Simulation summary

[DFT (PBEsol)] TaRuC2 [P4/mmm]: density of states N(E) averaged over approximately E_F ± 0.2 eV = 0.747 states/eV per atom, ⟨v_F⟩ = 2.586 10⁵ m/s, spin polarisation near the Fermi level = -11.87 %, largest atomic spin magnetic moment = 0.306 Bohr magnetons
[revPBE] MgSc4CdAl2 [R-3m], -3% biaxial strain in the (10-10) plane: density of states N(E) averaged over approximately E_F ± 0.2 eV = 0.701 states/eV per atom
[BLYP] MgZn [Pmma]: density of states N(E) averaged over approximately E_F ± 0.2 eV = 0.296 states/eV per atom, ⟨v_F⟩ = 9.739 10⁵ m/s
[vdW-DF-C09] Ru2Cl3Br3 [Amm2], +1% uniaxial strain along [100]: density of states N(E) averaged over approximately E_F ± 0.2 eV = 0.715 states/eV per atom, E_strain = 0.958 meV atom⁻¹, uniaxial normal stress (compression negative) = 0.994 GPa
[DFT-LDA] TiMoS4 [P2/m], on the lattice of WMoS4: density of states N(E) averaged over approximately E_F ± 0.2 eV = 0.504 states/eV per atom
[DFT (PBEsol)] RhPtCu6 [P-6m2]: density of states N(E) averaged over approximately E_F ± 0.2 eV = 0.573 states/eV per atom
[DFT (PBEsol)] FePd2Pt [Pmmm], ε_[010] = -1.6%, uniaxial: density of states N(E) averaged over approximately E_F ± 0.2 eV = 0.976 states/eV per atom, ⟨v_F⟩ = 3.152 10⁵ m/s, spin polarisation near the Fermi level = -30.11 %, largest atomic spin magnetic moment = 3.105 Bohr magnetons, E_strain = 1.567 meV atom⁻¹, uniaxial normal stress (compression negative) = -2.074 GPa
[DFT (PBE)] Heusler LiAg2Sn [Fm-3m]: density of states N(E) averaged over approximately E_F ± 0.2 eV = 0.231 states/eV per atom, ⟨v_F⟩ = 11.97 10⁵ m/s
[PBE+D3(BJ)] GeSSe [P3m1]: density of states N(E) averaged over approximately E_F ± 0.2 eV = 0.207 states/eV per atom, G_H = 20.33 GPa, modulus of elasticity (Hill average) = 51.97 GPa, c11 = 119.9 GPa, c12 = 54.99 GPa, c13 = 13.54 GPa
[DFT (PBEsol)] Ga2AlN2As [P3m1], ε_[11-20] = +3.6%, uniaxial: density of states N(E) averaged over approximately E_F ± 0.2 eV = 0.146 states/eV per atom, E_strain = 5.713 meV atom⁻¹, uniaxial normal stress (compression negative) = 4.053 GPa
[DFT (PBEsol)] Cs2TiPCl [P-6m2]: density of states N(E) averaged over approximately E_F ± 0.2 eV = 0.550 states/eV per atom, spin polarisation near the Fermi level = 82.51 %, largest atomic spin magnetic moment = 1.238 Bohr magnetons
[DFT (PBE)] Pd5AlI2, isolated sheet, +1.5% in-plane uniaxial strain perpendicular to the shortest lattice vector (remark: doubtful): density of states N(E) averaged over approximately E_F ± 0.2 eV = 0.340 states/eV per atom
[DFT (r2SCAN)] FeSi [P213], on the lattice of RuSi: density of states N(E) averaged over approximately E_F ± 0.2 eV = 0.750 states/eV per atom, spin polarisation near the Fermi level = -44.18 %, largest atomic spin magnetic moment = 1.984 Bohr magnetons
[MS2] NaMgNdHg [F-43m] (remark: not the ground state): density of states N(E) averaged over approximately E_F ± 0.2 eV = 2.023 states/eV per atom, ⟨v_F⟩ = 1.501 10⁵ m/s, spin polarisation near the Fermi level = 51.60 %, largest atomic spin magnetic moment = 3.218 Bohr magnetons
[RPBE] Ta2NbN3 [P-62m]: density of states N(E) averaged over approximately E_F ± 0.2 eV = 0.126 states/eV per atom
[DFT (PBE)] PbSi2CGe2 [Imm2]: density of states N(E) averaged over approximately E_F ± 0.2 eV = 0.378 states/eV per atom
[DFT (r2SCAN)] B2 CoAl [Pm-3m]: density of states N(E) averaged over approximately E_F ± 0.2 eV = 0.360 states/eV per atom, ⟨v_F⟩ = 3.276 10⁵ m/s
[DFT-LDA] AgInAu2Sn [P3m1], under 4 GPa pressure: density of states N(E) averaged over approximately E_F ± 0.2 eV = 0.335 states/eV per atom
[DFT (PBEsol)] WSiC2 [P3m1]: density of states N(E) averaged over approximately E_F ± 0.2 eV = 0.337 states/eV per atom
[DFT (r2SCAN)] Ru2PtCuAl2 [P4/mmm] (remark: doubtful: the average over energy may be far from the value at the Fermi level itself, and can even change the other way): density of states N(E) averaged over approximately E_F ± 0.2 eV = 0.884 states/eV per atom
[DFT (PBE)] CoNiGe2 [Pmn21], -2% biaxial strain in the (001) plane: density of states N(E) averaged over approximately E_F ± 0.2 eV = 0.405 states/eV per atom, E_strain = 8.485 meV atom⁻¹, average in-plane stress (tensile positive) = -4.972 GPa
[DFT (PBEsol)] CaS3 [Pmm2], under 2 GPa pressure (remark: doubtful): density of states N(E) averaged over approximately E_F ± 0.2 eV = 0.153 states/eV per atom
[revPBE] IrPtCu [P3m1], at the lattice parameters of CoPtCu: density of states N(E) averaged over approximately E_F ± 0.2 eV = 1.161 states/eV per atom, ⟨v_F⟩ = 3.796 10⁵ m/s
[r²SCAN+D3(BJ)] AgCuIn4 [I422], ε_[001] = +3%, uniaxial: density of states N(E) averaged over approximately E_F ± 0.2 eV = 0.374 states/eV per atom, E_strain = 2.203 meV atom⁻¹, uniaxial normal stress (compression negative) = 0.779 GPa
[WC] TiMoRu3Co3 [P4mm]: density of states N(E) averaged over approximately E_F ± 0.2 eV = 1.165 states/eV per atom
[DFT (PBE)] HfVN2 [P4/mmm], ε_[100] = -1.2%, uniaxial (remark: not the ground state): density of states N(E) averaged over approximately E_F ± 0.2 eV = 0.696 states/eV per atom, ⟨v_F⟩ = 3.669 10⁵ m/s, spin polarisation near the Fermi level = 48.85 %, largest atomic spin magnetic moment = 1.322 Bohr magnetons, E_strain = 1.920 meV atom⁻¹, uniaxial normal stress (compression negative) = -4.648 GPa
[DFT (PBE)] Ru4HgPb [P-6m2]: density of states N(E) averaged over approximately E_F ± 0.2 eV = 1.192 states/eV per atom, spin polarisation near the Fermi level = -14.91 %, largest atomic spin magnetic moment = 0.855 Bohr magnetons
[DFT (PBE)] AlTiO3 [P3m1] (remark: doubtful): density of states N(E) averaged over approximately E_F ± 0.2 eV = 0.225 states/eV per atom, spin polarisation near the Fermi level = 94.43 %
[DFT-LDA] HgGeAsBi [R3m]: density of states N(E) averaged over approximately E_F ± 0.2 eV = 0.573 states/eV per atom, ⟨v_F⟩ = 3.450 10⁵ m/s
[DFT (PBEsol)] Fe2PF [R-3m], on the lattice of Co2PF: density of states N(E) averaged over approximately E_F ± 0.2 eV = 1.114 states/eV per atom, ⟨v_F⟩ = 2.152 10⁵ m/s, spin polarisation near the Fermi level = -43.18 %, largest atomic spin magnetic moment = 0.861 Bohr magnetons
[DFT (r2SCAN)] Ti2CSi [Pmmn], at the lattice parameters of Zr2CSi: density of states N(E) averaged over approximately E_F ± 0.2 eV = 0.457 states/eV per atom
[DFT (PBE)] HTT La2NiO4: density of states N(E) averaged over approximately E_F ± 0.2 eV = 0.424 states/eV per atom, spin polarisation near the Fermi level = -76.85 %, largest atomic spin magnetic moment = 0.925 Bohr magnetons [lab value: La2NiO4 (phase not stated): ordered moment = 1.68 μB (for Ni, neutron diffraction)]